crystal; symmetry; method; modulus of rigidity [GPa]; E [GPa]
ZnNdCsTe3; Cmcm, #63; r²SCAN+rVV10; 12.5; 31.4
D03 NiFe3; -; r²SCAN; 92; 238
SrCoF5; P21/c; r²SCAN+U; 29; 76
TiY2O5; Pnma, #62; r²SCAN; 79; 201
SnHgS3; C222_1, #20; r²SCAN; 11; 29
Cd7Li; Fm-3m, #225; r²SCAN; 8; 22
SnTi4O10; P-1, #2; r²SCAN; 103; 264
MgHo4S7; C2/m, #12; r²SCAN+rVV10; 39; 100
GaIn3P4; P-43m, #215; r²SCAN+rVV10; 38; 98
MgAu2; I4/mmm; r²SCAN+rVV10; 22; 63
Al4BeNa8Si7O24Cl2; P-4, #81; r²SCAN; 32; 81
IrGeAs; P2_1/c, #14; r²SCAN+rVV10; 114; 281
CoZrGe2; P4/nmm, #129; r²SCAN+rVV10; 87; 211
MnCu2Te3; Imm2, #44; r²SCAN; 9; 26
MgBi2Te4; R-3m, #166; r²SCAN; 14; 34
ScMgCsSe3; Cmcm, #63; r²SCAN; 18; 44
BaGe2P2; P4_2mc, #105; r²SCAN+rVV10; 36; 89
ZnCN2; R-3m, #166; r²SCAN+rVV10; 31; 87
antiperovskite AlLa3C; -; r²SCAN+rVV10; 37; 93
Ga2Ti6N; P-3m1, #164; r²SCAN; 71; 182
Nd5GeSe4; I4/m, #87; r²SCAN; 42; 106
PdScSi; Pnma, #62; r²SCAN; 52; 137
PtLa4Se3; Cmmm, #65; r²SCAN+rVV10; 32; 84
VLaGe3; P6_3/mmc, #194; r²SCAN+rVV10; 71; 170